Relaxed structures from a DFT study of (CH3)2NNH2 adsorbed on Ru(0001) precovered with 9.8 NH per nm²

They can include metastable forms and reference structures, such as a clean host or a free molecule. Learned potentials proposed many of the starting structures, and made any amorphous part.

A slab (C2H18N12Ru64), relaxed in rev-vdW-DF2 with the first 32 atoms held:
96
Lattice="10.8425 0 0 -5.4212 9.3898 0 0 0 25" pbc="T T F"
Ru 0 1.565 6
Ru 2.711 1.565 6
Ru 5.421 1.565 6
Ru 8.132 1.565 6
Ru -1.355 3.912 6
Ru 1.355 3.912 6
Ru 4.066 3.912 6
Ru 6.777 3.912 6
Ru -2.711 6.26 6
Ru 0 6.26 6
Ru 2.711 6.26 6
Ru 5.421 6.26 6
Ru -4.066 8.607 6
Ru -1.355 8.607 6
Ru 1.355 8.607 6
Ru 4.066 8.607 6
Ru 1.355 0.783 8.138
Ru 4.066 0.783 8.138
Ru 6.777 0.783 8.138
Ru 9.487 0.783 8.138
Ru 0 3.13 8.138
Ru 2.711 3.13 8.138
Ru 5.421 3.13 8.138
Ru 8.132 3.13 8.138
Ru -1.355 5.477 8.138
Ru 1.355 5.477 8.138
Ru 4.066 5.477 8.138
Ru 6.777 5.477 8.138
Ru -2.711 7.825 8.138
Ru 0 7.825 8.138
Ru 2.711 7.825 8.138
Ru 5.421 7.825 8.138
Ru 0.003 1.581 10.211
Ru 5.418 1.582 10.214
Ru -0.021 6.259 10.229
Ru 5.446 6.262 10.229
Ru 4.078 8.617 10.248
Ru 2.708 1.547 10.256
Ru 8.13 1.569 10.312
Ru -1.329 3.921 10.265
Ru 1.327 3.903 10.279
Ru 4.093 3.904 10.276
Ru 6.745 3.922 10.268
Ru -2.716 6.227 10.26
Ru 2.709 6.237 10.266
Ru -4.07 8.62 10.267
Ru -1.349 8.618 10.269
Ru 1.342 8.616 10.253
Ru 0.033 7.764 12.331
Ru 5.383 7.767 12.324
Ru 2.712 7.908 12.324
Ru 1.403 0.747 12.446
Ru 4.015 0.747 12.446
Ru 5.413 3.078 12.449
Ru 2.712 3.209 12.353
Ru -2.708 7.908 12.433
Ru 6.821 0.708 12.475
Ru 9.442 0.709 12.457
Ru 0.006 3.075 12.451
Ru 8.128 3.14 12.458
Ru 1.415 5.44 12.479
Ru -1.305 5.476 12.538
Ru 4.002 5.45 12.482
Ru 6.715 5.482 12.565
N 0.018 1.467 13.66
N 5.397 1.478 13.666
N -1.317 3.844 13.703
N 6.735 3.839 13.711
N 0.115 6.335 13.699
N -2.704 6.36 13.669
N 5.289 6.363 13.719
N 2.707 0.006 13.774
N 2.711 4.62 13.787
N 2.722 9.31 13.787
H 0.013 1.46 14.687
H 5.401 1.521 14.692
H -1.315 3.844 14.732
H 6.741 3.819 14.74
H 0.047 6.279 14.732
H 5.299 6.325 14.746
H -2.678 6.408 14.697
H 2.712 4.657 14.811
H -2.678 9.344 14.8
H 2.752 9.361 14.81
H -0.353 8.435 15.009
H 1.913 7.441 15.563
N -0.542 8.4 16.026
H -0.076 9.225 16.448
N 0.065 7.205 16.534
C 1.523 7.294 16.581
H 1.937 6.358 16.985
H 1.86 8.135 17.23
H -1.6 6.827 17.737
C -0.51 6.903 17.835
H -0.107 5.948 18.2
H -0.281 7.69 18.588

A slab (C2H18N12Ru64), relaxed in rev-vdW-DF2 with the first 32 atoms held:
96
Lattice="10.8425 0 0 -5.4212 9.3898 0 0 0 25" pbc="T T F"
Ru 0 1.565 6
Ru 2.711 1.565 6
Ru 5.421 1.565 6
Ru 8.132 1.565 6
Ru -1.355 3.912 6
Ru 1.355 3.912 6
Ru 4.066 3.912 6
Ru 6.777 3.912 6
Ru -2.711 6.26 6
Ru 0 6.26 6
Ru 2.711 6.26 6
Ru 5.421 6.26 6
Ru -4.066 8.607 6
Ru -1.355 8.607 6
Ru 1.355 8.607 6
Ru 4.066 8.607 6
Ru 1.355 0.783 8.138
Ru 4.066 0.783 8.138
Ru 6.777 0.783 8.138
Ru 9.487 0.783 8.138
Ru 0 3.13 8.138
Ru 2.711 3.13 8.138
Ru 5.421 3.13 8.138
Ru 8.132 3.13 8.138
Ru -1.355 5.477 8.138
Ru 1.355 5.477 8.138
Ru 4.066 5.477 8.138
Ru 6.777 5.477 8.138
Ru -2.711 7.825 8.138
Ru 0 7.825 8.138
Ru 2.711 7.825 8.138
Ru 5.421 7.825 8.138
Ru 0.003 1.581 10.211
Ru 5.419 1.582 10.214
Ru -0.021 6.259 10.229
Ru 5.446 6.262 10.229
Ru 4.078 8.617 10.248
Ru 2.709 1.547 10.256
Ru 8.13 1.569 10.312
Ru -1.329 3.92 10.265
Ru 1.327 3.903 10.279
Ru 4.093 3.904 10.276
Ru 6.745 3.922 10.268
Ru -2.715 6.227 10.26
Ru 2.709 6.237 10.266
Ru -4.07 8.62 10.267
Ru -1.349 8.618 10.268
Ru 1.342 8.616 10.253
Ru 0.034 7.764 12.331
Ru 5.383 7.766 12.324
Ru 2.712 7.908 12.324
Ru 1.404 0.747 12.446
Ru 4.015 0.747 12.445
Ru 5.414 3.078 12.449
Ru 2.712 3.209 12.353
Ru -2.707 7.908 12.433
Ru 6.821 0.709 12.476
Ru 9.443 0.709 12.457
Ru 0.006 3.074 12.451
Ru 8.129 3.14 12.458
Ru 1.416 5.44 12.477
Ru -1.304 5.476 12.538
Ru 4.003 5.45 12.482
Ru 6.715 5.482 12.565
N 0.018 1.467 13.66
N 5.397 1.478 13.666
N -1.317 3.844 13.703
N 6.735 3.839 13.711
N 0.116 6.335 13.698
N -2.704 6.36 13.669
N 5.289 6.363 13.719
N 2.71 0.006 13.775
N 2.711 4.62 13.786
N 2.723 9.311 13.786
H 0.013 1.46 14.687
H 5.397 1.521 14.692
H -1.314 3.844 14.733
H 6.741 3.819 14.74
H 0.056 6.28 14.732
H 5.3 6.325 14.746
H -2.679 6.406 14.697
H 2.712 4.656 14.811
H -2.673 9.348 14.8
H 2.753 9.362 14.81
H -0.283 8.437 15.02
H 1.98 7.404 15.527
N -0.456 8.398 16.038
N 0.144 7.192 16.529
H 0.029 9.214 16.457
C 1.604 7.26 16.552
H 2.011 6.316 16.946
H 1.964 8.094 17.197
H -1.504 6.828 17.759
C -0.412 6.889 17.839
H -0.014 5.927 18.19
H -0.158 7.668 18.592

A slab (C2H18N12Ru64), relaxed in rev-vdW-DF2 with the first 32 atoms held:
96
Lattice="10.8425 0 0 -5.4212 9.3898 0 0 0 25" pbc="T T F"
Ru 0 1.565 6
Ru 2.711 1.565 6
Ru 5.421 1.565 6
Ru 8.132 1.565 6
Ru -1.355 3.912 6
Ru 1.355 3.912 6
Ru 4.066 3.912 6
Ru 6.777 3.912 6
Ru -2.711 6.26 6
Ru 0 6.26 6
Ru 2.711 6.26 6
Ru 5.421 6.26 6
Ru -4.066 8.607 6
Ru -1.355 8.607 6
Ru 1.355 8.607 6
Ru 4.066 8.607 6
Ru 1.355 0.783 8.138
Ru 4.066 0.783 8.138
Ru 6.777 0.783 8.138
Ru 9.487 0.783 8.138
Ru 0 3.13 8.138
Ru 2.711 3.13 8.138
Ru 5.421 3.13 8.138
Ru 8.132 3.13 8.138
Ru -1.355 5.477 8.138
Ru 1.355 5.477 8.138
Ru 4.066 5.477 8.138
Ru 6.777 5.477 8.138
Ru -2.711 7.825 8.138
Ru 0 7.825 8.138
Ru 2.711 7.825 8.138
Ru 5.421 7.825 8.138
Ru 0 1.581 10.21
Ru 5.418 1.584 10.213
Ru -0.022 6.259 10.232
Ru 5.448 6.262 10.228
Ru 1.342 8.614 10.248
Ru 4.078 8.615 10.246
Ru 2.708 1.553 10.255
Ru 8.131 1.57 10.309
Ru -1.328 3.923 10.269
Ru 1.327 3.903 10.281
Ru 4.095 3.901 10.277
Ru 6.744 3.922 10.271
Ru -2.714 6.228 10.266
Ru 2.709 6.234 10.261
Ru -4.068 8.618 10.268
Ru -1.354 8.618 10.27
Ru 0.033 7.765 12.324
Ru 5.384 7.765 12.322
Ru 2.711 7.904 12.316
Ru 1.405 0.749 12.431
Ru 4.008 0.749 12.435
Ru 2.712 3.208 12.362
Ru 6.826 0.703 12.457
Ru 9.436 0.703 12.453
Ru 0.006 3.07 12.453
Ru 5.413 3.07 12.46
Ru 8.132 3.139 12.458
Ru 1.415 5.448 12.482
Ru 4.006 5.45 12.471
Ru -2.71 7.91 12.453
Ru -1.296 5.477 12.564
Ru 6.716 5.478 12.565
N 0.008 1.448 13.647
N 5.407 1.447 13.654
N -1.314 3.832 13.713
N 6.739 3.834 13.714
N -2.71 6.354 13.68
N 0.131 6.361 13.717
N 5.288 6.36 13.714
N 2.706 0.029 13.776
N 2.718 4.644 13.789
N 2.711 9.296 13.78
H 5.43 1.415 14.678
H 0.04 1.458 14.677
H -1.319 3.799 14.742
H 6.757 3.812 14.743
H 0.123 6.322 14.745
H 5.291 6.324 14.742
H -2.71 6.387 14.708
H 2.713 0.14 14.803
H 2.739 4.765 14.809
H 2.721 9.303 14.805
H 1.757 2.676 15.055
H 4.095 2.865 15.633
N 1.539 2.409 16.03
N 2.643 1.636 16.512
C 3.856 2.44 16.62
H 1.473 3.292 16.574
H 4.694 1.809 16.957
H 3.731 3.273 17.351
H 1.368 0.429 17.641
C 2.271 1.036 17.782
H 3.091 0.395 18.137
H 2.064 1.803 18.564

A slab (C2H18N12Ru64), relaxed in rev-vdW-DF2 with the first 32 atoms held:
96
Lattice="10.8425 0 0 -5.4212 9.3898 0 0 0 25" pbc="T T F"
Ru 0 1.565 6
Ru 2.711 1.565 6
Ru 5.421 1.565 6
Ru 8.132 1.565 6
Ru -1.355 3.912 6
Ru 1.355 3.912 6
Ru 4.066 3.912 6
Ru 6.777 3.912 6
Ru -2.711 6.26 6
Ru 0 6.26 6
Ru 2.711 6.26 6
Ru 5.421 6.26 6
Ru -4.066 8.607 6
Ru -1.355 8.607 6
Ru 1.355 8.607 6
Ru 4.066 8.607 6
Ru 1.355 0.783 8.138
Ru 4.066 0.783 8.138
Ru 6.777 0.783 8.138
Ru 9.487 0.783 8.138
Ru 0 3.13 8.138
Ru 2.711 3.13 8.138
Ru 5.421 3.13 8.138
Ru 8.132 3.13 8.138
Ru -1.355 5.477 8.138
Ru 1.355 5.477 8.138
Ru 4.066 5.477 8.138
Ru 6.777 5.477 8.138
Ru -2.711 7.825 8.138
Ru 0 7.825 8.138
Ru 2.711 7.825 8.138
Ru 5.421 7.825 8.138
Ru -0.003 1.602 10.234
Ru -1.33 3.918 10.248
Ru 2.706 6.24 10.225
Ru 5.419 6.234 10.245
Ru -4.065 8.62 10.24
Ru 2.708 1.559 10.278
Ru 5.42 1.576 10.261
Ru 8.127 1.562 10.282
Ru 1.31 3.922 10.262
Ru 4.07 3.897 10.253
Ru 6.769 3.915 10.269
Ru -2.705 6.236 10.279
Ru -0.003 6.242 10.251
Ru -1.345 8.62 10.251
Ru 1.349 8.609 10.277
Ru 4.052 8.617 10.27
Ru 4.066 5.495 12.305
Ru 5.454 7.758 12.31
Ru -2.737 7.867 12.301
Ru 1.373 0.709 12.443
Ru 9.461 0.717 12.444
Ru 2.765 3.114 12.426
Ru 8.054 3.14 12.423
Ru -1.394 5.501 12.435
Ru 6.723 5.514 12.362
Ru -0.029 7.877 12.437
Ru -0.016 3.096 12.527
Ru 5.409 3.128 12.521
Ru 1.374 5.506 12.53
Ru 2.753 7.856 12.454
Ru 4.011 0.765 12.663
Ru 6.81 0.77 12.675
N -0.006 1.438 13.669
N -1.472 3.93 13.661
N 1.424 3.868 13.672
N -0.074 6.345 13.674
N 2.848 6.289 13.693
N 4.012 2.458 13.797
N 6.814 2.467 13.794
N -2.837 9.248 13.804
N -0.01 9.285 13.817
N 2.834 9.312 13.808
N 5.686 7.408 14.442
H -0.006 1.451 14.699
H -1.459 3.891 14.691
H 1.454 3.854 14.702
N 6.385 6.123 14.703
H 2.708 6.316 14.717
H -0.057 6.353 14.706
H 3.982 2.494 14.826
H 6.857 2.482 14.823
H -4.582 8.177 14.816
H -0.023 9.214 14.845
H 2.864 9.299 14.837
H -2.808 9.38 14.828
H 4.591 5.039 14.88
H -2.573 7.036 14.916
H 4.771 7.394 14.915
C 5.493 5.245 15.475
C -3.24 6.378 15.49
H 6.018 4.297 15.644
H -2.734 5.416 15.64
H 5.241 5.708 16.453
H -3.496 6.817 16.477

A slab (C2H18N12Ru64), relaxed in rev-vdW-DF2 with the first 32 atoms held:
96
Lattice="10.8425 0 0 -5.4212 9.3898 0 0 0 25" pbc="T T F"
Ru 0 1.565 6
Ru 2.711 1.565 6
Ru 5.421 1.565 6
Ru 8.132 1.565 6
Ru -1.355 3.912 6
Ru 1.355 3.912 6
Ru 4.066 3.912 6
Ru 6.777 3.912 6
Ru -2.711 6.26 6
Ru 0 6.26 6
Ru 2.711 6.26 6
Ru 5.421 6.26 6
Ru -4.066 8.607 6
Ru -1.355 8.607 6
Ru 1.355 8.607 6
Ru 4.066 8.607 6
Ru 1.355 0.783 8.138
Ru 4.066 0.783 8.138
Ru 6.777 0.783 8.138
Ru 9.487 0.783 8.138
Ru 0 3.13 8.138
Ru 2.711 3.13 8.138
Ru 5.421 3.13 8.138
Ru 8.132 3.13 8.138
Ru -1.355 5.477 8.138
Ru 1.355 5.477 8.138
Ru 4.066 5.477 8.138
Ru 6.777 5.477 8.138
Ru -2.711 7.825 8.138
Ru 0 7.825 8.138
Ru 2.711 7.825 8.138
Ru 5.421 7.825 8.138
Ru 0 1.581 10.21
Ru 5.418 1.584 10.213
Ru -0.022 6.259 10.232
Ru 5.448 6.262 10.228
Ru 1.342 8.614 10.248
Ru 4.078 8.615 10.246
Ru 2.708 1.553 10.255
Ru 8.131 1.57 10.309
Ru -1.328 3.922 10.268
Ru 1.327 3.903 10.281
Ru 4.095 3.901 10.277
Ru 6.744 3.922 10.271
Ru -2.714 6.228 10.266
Ru 2.709 6.233 10.262
Ru -4.068 8.618 10.268
Ru -1.354 8.618 10.27
Ru 0.033 7.765 12.323
Ru 5.384 7.765 12.322
Ru 2.711 7.904 12.316
Ru 1.405 0.748 12.43
Ru 4.008 0.749 12.435
Ru 2.712 3.208 12.362
Ru 6.826 0.703 12.457
Ru 9.436 0.703 12.453
Ru 0.006 3.069 12.453
Ru 5.413 3.07 12.46
Ru 8.132 3.139 12.458
Ru 1.415 5.447 12.482
Ru 4.006 5.449 12.472
Ru -2.71 7.91 12.453
Ru -1.296 5.476 12.564
Ru 6.716 5.477 12.565
N 0.008 1.447 13.647
N 5.407 1.447 13.654
N -1.314 3.832 13.713
N 6.739 3.834 13.714
N -2.71 6.354 13.68
N 0.131 6.361 13.717
N 5.288 6.36 13.714
N 2.706 0.028 13.776
N 2.718 4.643 13.79
N 2.711 9.295 13.78
H 5.432 1.415 14.678
H 0.039 1.458 14.676
H -1.319 3.799 14.742
H 6.758 3.812 14.743
H 0.123 6.321 14.745
H 5.292 6.323 14.742
H -2.71 6.387 14.708
H 2.71 0.141 14.802
H 2.739 4.764 14.809
H 2.721 9.303 14.805
H 1.754 2.678 15.066
H 4.093 2.835 15.664
N 1.531 2.399 16.036
N 2.623 1.603 16.508
C 3.844 2.391 16.64
H 1.474 3.273 16.594
H 4.674 1.743 16.965
H 3.726 3.209 17.389
H 1.328 0.385 17.602
C 2.236 0.979 17.762
H 3.047 0.321 18.106
H 2.033 1.729 18.56
